HSE06 predicts that BaMgTe2 in Cmcm has an energy of formation of -1.5 eV/atom.

LDA predicts that Sc2SnS4 in No. 12 has an energy of formation of -1.6 eV/atom.

PBEsol gives Zn9Al2Ga in P-1 an energy of formation of 0.0 eV/atom.

PBEsol predicts that YZnNiGe2 in I-4m2 has an energy of formation of -0.6 eV/atom.

optB88-vdW predicts that ordered BaHf0.5Zr0.5N2 in No. 82 has an energy of formation of -1.6 eV/atom.

SCAN gives Sc2AsSe in No. 194 (remark: doubtful: it includes the strain energy of another functional's geometry) an energy of formation of -1.7 eV/atom.

HSE06 gives Li5Cu3 in No. 123 (remark: doubtful: it includes the strain energy of another functional's geometry) an energy of formation of 0.0 eV/atom.

MS-PBEl predicts that BaSiTe3 in No. 2 has an energy of formation of -0.8 eV/atom.